With r2SCAN on r2SCAN+rVV10 geometries, we obtain for a surface Hf atom (bonded to 4 O and 2 H; 0.8 Å below the adsorbate-free surface's top heavy atom) beside reacted SiHMe3 (split into C3H9Si (on Hf and O) and H (on Hf)) on bare monoclinic HfO2(001) (coverage 0.95 per nm²) (remark: the surface is metastable, as it has a lower form; other products may be lower) a Bader charge of Hf (ground state) of 2.48 e and a Bader charge of Hf (with the core hole, counting its charge) of 2.56 e.